Computed values

Q: What does ωB97M-V with measured sublimation enthalpies give for the reaction Ir(C2H4)2(acac)(g) + 0.05072 (CH3)3CNH2(g) → Ir(s) + 19/23 Hacac(g) + 0.2246 CH3CCH(g) + 2 C2H4(g) + 0.05072 HCN(g) + 8/23 CO(g) (Hacac: acetylacetone (enol), acac: acetylacetonate) (remark: this method missed its lab check)?
A: The heat of reaction at 298 K (ΔH) is 0.38 eV.